1. ZrSSe, sheet, -1.5% equibiaxial in-plane strain: WC electron affinity 5.26 eV